First-principles data

crystal & symmetry & functional & remark & energy of mixing from Cu3Ru3Ir2 and Cu3Ru3Nb2 in the P-3m1 structure [meV/atom] \\
\hline
Cu3 Ir1 Nb1 Ru3 & P3m1, #156 & vdW-DF-cx & doubtful: it includes the strain energy of another functional's geometry & 10.40 \\